In2AgAu5O4 (Pm) by SevenNet-0 (machine-learned potential) → bulk modulus 91 GPa
CoPdGeSi (P4mm) by MACE-MPA-0 (machine-learned potential) → bulk modulus 147 GPa
GaAlAsSb (Pm) by SevenNet-l3i5 (machine-learned potential) → bulk modulus 52 GPa
Fe2CoPd (Pmma) by EAM (force field) (remark: doubtful: it relaxed to a cell whose proportions differ from the given one's by over 8%) → bulk modulus 179 GPa
CoPt2Ni (Pmmm) by PBE → bulk modulus 219 GPa
TaCo2Al (P4/mmm) by PET-OMat-S (machine-learned potential) → bulk modulus 191 GPa
B1 NaBr by PET-MAD-S 1.6 (machine-learned potential) → bulk modulus 22 GPa [observed: bulk modulus 19.9 GPa (rocksalt, 293 K)]
TiWGe2Si2 (C2) by MACE-MPA-0 (machine-learned potential) → bulk modulus 175 GPa